First-principles data

Task: estimate the DD-PBE0 result for O_i in a-InGaZnO4 (quench rate 270 K/ps) (at a site where it rests at charge 0 as a peroxide ion, with O bonded to In at 2.17 Å, In at 2.23 Å, In at 2.24 Å, and O bonded to Ga at 1.90 Å, In at 2.25 Å) (remark: a learned potential made the glass; not checked against measurements, and a related check on crystals missed; one site in one model).
Answer: (0/2−) transition level below the conduction band 1.48 eV and (0/2−) transition level above the valence band 1.89 eV